DFT results

Compound	Symmetry	System	measured	Functional	Result
SrSiN2	P21/c	(100) surface	-	r2SCAN+rVV10	VBM depth below vacuum 2.34 eV
W$_{26}$Ge	Im$\bar{3}$m	non-spin-polarized	-	DFT-r2SCAN	density 18.82 g/cm^3; cohesive energy (E$_{coh}$) 7.78 eV per atom; electronic density of states at the Fermi level N(E$_F$) 0.348 per eV per atom
LiTaTeO6	P-421m	-	-	r2SCAN+rVV10	formation enthalpy -2.02 eV per atom
BaHf$_4$N$_6$(100) surface	C2/m	-	-	DFT-r2SCAN	VBM depth below vacuum 1.29 eV
Bi$_2$MgO$_5$(102) surface	Pbca	-	-	DFT-r2SCAN	γ$_{surf}$ 0.88 J m-2
La$_3$HgO$_2$(011) surface	Immm	-	-	DFT-r2SCAN	electron work function 2.80 eV
NdDy(0001) surface	R3m	-	-	RPBE	E$_{ad}$ of H using RPBE -0.71 eV
YAgTe$_2$	P$\bar{4}$2$_1$m	-	-	DFT-HSE06	calculated min. direct gap 1.50 eV; calculated E$_{gap}$ with SO coupling 1.41 eV
SrCd2Cl6	Pbcn	-	-	DFT-r2SCAN	bulk modulus 37 GPa
beta-uranium disilicide	P6/mmm	-	USi2 (phase not stated): formation enthalpy -31.1 kcal/mol (298 K)	DFT-r2SCAN	formation enthalpy -0.43 eV per atom
Sn$_4$P$_3$ (tetratin triphosphide)	R$\bar{3}$m	-	-	DFT-r2SCAN	modulus of rigidity (G) 41 GPa; Young's modulus 98 GPa
Cs$_2$S$_2$ (dicesium disulfide)	Immm	-	-	r2SCAN+rVV10	calculated bandgap 1.91 eV